First-principles data

* SnSi₂CGe₂ (Imm2): PET-MAD-S 1.6 (machine-learned potential) volume 19.0 Å³/atom
* Ta2O5 (Cmmm), (010) surface, 13.1 Å film: DFT (PBE) electron affinity 4.67 eV; vs observed: Ta2O5 (phase not stated): electron affinity = 3.3 eV